Calculated properties

RPBE predicts that Ar diffusion in bulk Ru (remark: the same calculation in r2SCAN missed its lab check) has an energy of the substitutional Ar above the most stable state of Ar there of 0.00 eV and an energy of the pair of substitutional Ar and a vacancy on Ru sites above the most stable state of Ar there of 0.64 eV.